Simulation summary

aluminum nitride, substitutional Zr on the Al site complexed with substitutional Sc on the Al site, charge 0, spin 1/2, about C1 symmetry, nucleus: Al with 4 N at 1.84 to 1.91 Å, 5.35 Å from the atom with the most spin by PBEsol on HSE06 geometries (remark: the isotropic part lacks core polarization) => isotropic ²⁷Al HFCC 18.2 MHz, ²⁷Al dipolar hyperfine coupling b (A∥ = a_iso + 2b) 0.66 MHz
θ-aluminum oxide, O-site vacancy complexed with an O-site vacancy, charge -1, spin 1/2, on the O site with 3 Al at a mean 1.83 Å and the O site with 3 Al at a mean 1.79 Å, about C1 symmetry, nucleus: Al with 6 O at 1.84 to 2.04 Å, 5.28 Å from the atom with the most spin by DD-PBE0 on HSE06 geometries (remark: the isotropic part lacks core polarization) => isotropic ²⁷Al HFCC 39.4 MHz, ²⁷Al dipolar hyperfine coupling b (A∥ = a_iso + 2b) 0.55 MHz